DFT results

formula & case & method & length of the H–O bond at the defect center in a supercell of 72 lattice sites with single-k-point sampling [Å] & H···O distance from the defect's H to the nearest acceptor it faces (72-site supercell, single k-point) [Å] & total spin moment m$_{spin}$ [Bohr magnetons] \\
\hline
quartz-type GeO$_2$ & Y-for-Ge substitution paired with a H interstitial, defect charge 0, C1 point symmetry & r2SCAN meta-GGA & 0.987 & 1.925 & 0 \\